DFT results

transition-state theory on ωB97M-V//r²SCAN+rVV10 run on amorphous Si3N4 film surface with NH2 and NH site densities of 4.3 and 4.3 nm⁻², respectively, reaction N-H* + Ru(EtCp)2 → N-Ru(EtCp)* + EtCpH (Ru(EtCp)2 = bis(ethylcyclopentadienyl)ruthenium) at a full inhibitor layer of methanesulfonic acid (bound by MeSO3H + NH2* → CH3SO3* + NH3; 3.4 per nm²), 1.16 nm² cell, gas at 10 Pa (remark: not checked against measurements; a higher saddle may lie on the way; its edge-sharing tetrahedra may be unusually reactive; one patch of a glass that a learned potential made; the slab has a lower form; with estimated vibrations) finished: Arrhenius activation energy of the reaction from the adsorbed state (250 °C) = 4.52 eV, log10 of the rate constant of the reaction from the adsorbed state in s⁻¹ (250 °C) = -30.6, log10 of the reverse rate constant in s⁻¹ (250 °C) = 4.1, log10 of the reaction probability per collision (250 °C) = -41.3
transition-state theory on optB88-vdW//r²SCAN+rVV10 run on Ru(0001) (clean surface), reaction Ru(tmm)(CO)3 → Ru(tmm)(CO)2* + CO* (Ru(tmm)(CO)3 = tricarbonyl(trimethylenemethane)ruthenium) at a full inhibitor layer of (dimethylamino)trimethylsilane (bound by SiMe3(NMe2) → SiC5H14N* + ½ H2; 1.9 per nm²), 1.57 nm² cell, gas at 10 Pa (remark: not checked against measurements; from a constrained structure, not a true saddle; the inhibitors move aside, over an unknown barrier; the top may be a constrained point on the way into the layer; with estimated vibrations) finished: Arrhenius activation energy of the reaction from the adsorbed state (250 °C) = 1.02 eV, log10 of the rate constant of the reaction from the adsorbed state in s⁻¹ (250 °C) = 2.3, log10 of the reverse rate constant in s⁻¹ (250 °C) = -16.9, log10 of the reaction probability per collision (250 °C) = -12.6
transition-state theory on ωB97M-V//r²SCAN+rVV10 run on a-WO3 surface (4.1 OH nm⁻²) representing the native oxide of tungsten, reaction [C4H12NSi]H* + MoO2Cl2 → [C4H12NSi]MoO2Cl* + HCl at a full inhibitor layer of bis(dimethylamino)dimethylsilane (bound by SiMe2(NMe2)2 + 2 H* → SiC4H13N* + C2H7N; 2.0 per nm²), 1.46 nm² cell, gas at 10 Pa (remark: not checked against measurements; from a constrained structure, not a true saddle; one patch of a glass that a learned potential made; other bonds change too; the reference layer relaxed to a lower form; with estimated vibrations) finished: Arrhenius activation energy of the reaction from the adsorbed state (400 °C) = 1.11 eV, log10 of the rate constant of the reaction from the adsorbed state in s⁻¹ (400 °C) = 4.9, log10 of the reaction probability per collision (400 °C) = -6.2
transition-state theory on r²SCAN+rVV10 run on W(110) (clean surface), reaction [C7H7N]H* + Hf(NMe2)4 → [C7H7N]Hf(NMe2)3* + HNMe2 (Hf(NMe2)4 = tetrakis(dimethylamido)hafnium) at a full inhibitor layer of p-toluidine (bound by toluidine → C7H8N* + ½ H2; 2.0 per nm²), 1.48 nm² cell, gas at 10 Pa (remark: not checked against measurements; with estimated vibrations) finished: Arrhenius activation energy of the reaction from the adsorbed state (250 °C) = 0.47 eV, log10 of the prefactor of the reaction from the adsorbed state in s⁻¹ (250 °C) = 8.5, log10 of the rate constant of the reaction from the adsorbed state in s⁻¹ (250 °C) = 4.0, log10 of the reverse rate constant in s⁻¹ (250 °C) = 7.3, log10 of the reaction probability per collision (250 °C) = -6.8
transition-state theory on r²SCAN+rVV10 run on amorphous TiO2 surface bearing 4.1 OH groups per nm², reaction [C4H9O3P]H* + Ru(EtCp)2 → [C4H9O3P]Ru(EtCp)* + EtCpH (Ru(EtCp)2 = bis(ethylcyclopentadienyl)ruthenium) at a full inhibitor layer of butylphosphonic acid (bound by BuPO3H2 + OH* → PC4H10O3* + H2O; 3.4 per nm²), 1.46 nm² cell, gas at 10 Pa (remark: not checked against measurements; one patch of a glass that a learned potential made; with estimated vibrations) finished: Arrhenius activation energy of the reaction from the adsorbed state (250 °C) = 2.75 eV, log10 of the prefactor of the reaction from the adsorbed state in s⁻¹ (250 °C) = 12.7, log10 of the rate constant of the reaction from the adsorbed state in s⁻¹ (250 °C) = -13.8, log10 of the reverse rate constant in s⁻¹ (250 °C) = -1.1, Arrhenius activation energy of desorption of the gaseous product (250 °C) = 1.33 eV, log10 of the prefactor of desorption of the gaseous product in s⁻¹ (250 °C) = 16.1
transition-state theory on r²SCAN+rVV10 run on amorphous SiO2 surface bearing 4.1 OH groups per nm², reaction O-H* + Ru(EtCp)2 → O-Ru(EtCp)* + EtCpH (Ru(EtCp)2 = bis(ethylcyclopentadienyl)ruthenium) at a full inhibitor layer of butyltrihydroxysilane (bound by Si(nBu)(OH)3 + H* → SiC4H11O2* + H2O; 2.8 per nm²), less one molecule per cell,, 1.45 nm² cell, gas at 10 Pa (remark: not checked against measurements; an unconfirmed saddle; one patch of a glass that a learned potential made; the slab has a lower form; with estimated vibrations) finished: Arrhenius activation energy of the reaction from the adsorbed state (250 °C) = 2.12 eV, log10 of the prefactor of the reaction from the adsorbed state in s⁻¹ (250 °C) = 11.1, log10 of the rate constant of the reaction from the adsorbed state in s⁻¹ (250 °C) = -9.4, log10 of the reverse rate constant in s⁻¹ (250 °C) = 5.4, log10 of the reaction probability per collision (250 °C) = -18.7
transition-state theory on HSE06-D3(BJ)//r²SCAN+rVV10 run on amorphous Al2O3 surface bearing 7.2 OH groups per nm², reaction [C4H10O3Si]H* + MoO2Cl2 → [C4H10O3Si]MoO2Cl* + HCl at a full inhibitor layer of butyltrihydroxysilane (bound by Si(nBu)(OH)3 + OH* → SiC4H11O3* + H2O; 3.6 per nm²), 1.11 nm² cell, gas at 10 Pa (remark: not checked against measurements; an unconfirmed saddle; one patch of a glass that a learned potential made; the slab has a lower form; with estimated vibrations) finished: Arrhenius activation energy of the reaction from the adsorbed state (400 °C) = 0.87 eV, log10 of the rate constant of the reaction from the adsorbed state in s⁻¹ (400 °C) = 6.7, log10 of the reaction probability per collision (400 °C) = -4.9
transition-state theory on r²SCAN+rVV10 run on amorphous HfO2 with 6.7 OH per nm², reaction O-H* + SiMe(NMe2)3 → O-SiMe(NMe2)2* + HNMe2 (SiMe(NMe2)3 = tris(dimethylamino)(methyl)silane), 1.19 nm² cell, gas at 10 Pa (remark: this method missed its lab check on sticking probabilities; one patch of a glass that a learned potential made) finished: Arrhenius activation energy of the reaction from the adsorbed state (250 °C) = 1.15 eV, log10 of the prefactor of the reaction from the adsorbed state in s⁻¹ (250 °C) = 11.5, log10 of the rate constant of the reaction from the adsorbed state in s⁻¹ (250 °C) = 0.5, log10 of the reverse rate constant in s⁻¹ (250 °C) = -4.1, log10 of the reaction probability per collision (250 °C) = -8.3
transition-state theory on r²SCAN+rVV10 run on amorphous Ta2O5 surface bearing 4.7 OH groups per nm², reaction O-H* + HfCpCl3 → O-Hf(C5H5)Cl2* + HCl (HfCpCl3 = trichloro(cyclopentadienyl)hafnium), 1.27 nm² cell, gas at 10 Pa (remark: this method missed its lab check on sticking probabilities; includes a surface proton's move; one patch of a glass that a learned potential made; other bonds change too; the slab has a lower form; with estimated vibrations) finished: Arrhenius activation energy of the reaction from the adsorbed state (250 °C) = 0.85 eV, log10 of the prefactor of the reaction from the adsorbed state in s⁻¹ (250 °C) = 12.6, log10 of the rate constant of the reaction from the adsorbed state in s⁻¹ (250 °C) = 4.5
transition-state theory on rev-vdW-DF2//r²SCAN+rVV10 run on bare Mo(110), reaction IMe → C5H7N2* + H* (by C-H scission; IMe = 1,3-dimethylimidazol-2-ylidene), 1.12 nm² cell, gas at 10 Pa (remark: this method missed its lab check on sticking probabilities) finished: Arrhenius activation energy of the reaction from the adsorbed state (250 °C) = 0.78 eV, log10 of the rate constant of the reaction from the adsorbed state in s⁻¹ (250 °C) = 5.3, log10 of the reverse rate constant in s⁻¹ (250 °C) = 1.3, log10 of the reaction probability per collision (250 °C) = 0.0
transition-state theory on optB88-vdW//r²SCAN+rVV10 run on amorphous MoO3 with an OH density of 4.1 nm⁻², as a model of native Mo oxide, reaction O-H* + HfCl4 → O-HfCl3* + HCl at a full inhibitor layer of acetic acid (bound by AcOH + OH* → C2H3O2* + H2O; 4.1 per nm²), less one molecule per cell,, 1.46 nm² cell, gas at 10 Pa (remark: not checked against measurements; a structure isn't fully relaxed; from a constrained structure, not a true saddle; one patch of a glass that a learned potential made; the reference layer relaxed to a lower form; the true top may be higher; with estimated vibrations) finished: Arrhenius activation energy of the reaction from the adsorbed state (250 °C) = 0.29 eV, log10 of the rate constant of the reaction from the adsorbed state in s⁻¹ (250 °C) = 10.3, log10 of the reaction probability per collision (250 °C) = 0.0
transition-state theory on optB88-vdW//r²SCAN+rVV10 run on Cu(111) (clean surface), reaction [C4H9S]* + Ta(NMe2)5 → NMe2* + [C4H9S]Ta(NMe2)4 (Ta(NMe2)5 = pentakis(dimethylamido)tantalum) at a full inhibitor layer of butanethiol (bound by BuSH → C4H9S* + ½ H2; 6.1 per nm²), less one molecule per cell,, 1.48 nm² cell, gas at 10 Pa (remark: not checked against measurements; a surface atom is drawn up, over an unknown barrier; an inhibitor lifts off the surface, over an unknown barrier; from a constrained structure, not a true saddle; includes a rearrangement of the surface; the top may be a constrained point on the way into the layer; with estimated vibrations) finished: Arrhenius activation energy of the reaction from the adsorbed state (250 °C) = 2.25 eV, log10 of the rate constant of the reaction from the adsorbed state in s⁻¹ (250 °C) = -7.6, log10 of the reaction probability per collision (250 °C) = -20.6
transition-state theory on optB88-vdW//r²SCAN+rVV10 run on a-Si2N2O surface with 1.7 NH2 nm⁻², 3.4 OH nm⁻² and 3.4 NH nm⁻², reaction N-H* + Ru(EtCp)2 → N-Ru(EtCp)* + EtCpH (Ru(EtCp)2 = bis(ethylcyclopentadienyl)ruthenium), 1.18 nm² cell, gas at 10 Pa (remark: r2SCAN+rVV10 missed its lab check on sticking probabilities; its edge-sharing tetrahedra may be unusually reactive; one patch of a glass that a learned potential made; the slab has a lower form; with estimated vibrations) finished: Arrhenius activation energy of the reaction from the adsorbed state (250 °C) = 1.97 eV, log10 of the rate constant of the reaction from the adsorbed state in s⁻¹ (250 °C) = -6.9, log10 of the reverse rate constant in s⁻¹ (250 °C) = 8.3, log10 of the reaction probability per collision (250 °C) = -16.9
transition-state theory on r²SCAN+rVV10 run on bare (100) face of TiN, reaction Ru(EtCp)2 → C14H17Ru* + H* (by C-H scission, on the surface's metal atoms; Ru(EtCp)2 = bis(ethylcyclopentadienyl)ruthenium) at a full inhibitor layer of CF3COOH (bound by CF3COOH → C2O2F3* + ½ H2; 5.6 per nm²), 1.78 nm² cell, gas at 10 Pa (remark: not checked against measurements; from a constrained structure, not a true saddle; with estimated vibrations) finished: Arrhenius activation energy of the reaction from the adsorbed state (250 °C) = 4.05 eV, log10 of the prefactor of the reaction from the adsorbed state in s⁻¹ (250 °C) = 13.5, log10 of the rate constant of the reaction from the adsorbed state in s⁻¹ (250 °C) = -25.5, log10 of the reaction probability per collision (250 °C) = -37.8
transition-state theory on rev-vdW-DF2//r²SCAN+rVV10 run on clean (001) surface of C54-type TiSi2, reaction Hf(NEtMe)4 → C12H31HfN4* + H* (by C-H scission, with further changes of bonds; Hf(NEtMe)4 = tetrakis(ethylmethylamido)hafnium), 1.57 nm² cell, gas at 10 Pa (remark: this method missed its lab check on sticking probabilities; includes a rearrangement of the surface; other bonds change too; the slab has a lower form) finished: Arrhenius activation energy of the reaction from the adsorbed state (250 °C) = 0.92 eV, log10 of the rate constant of the reaction from the adsorbed state in s⁻¹ (250 °C) = 2.8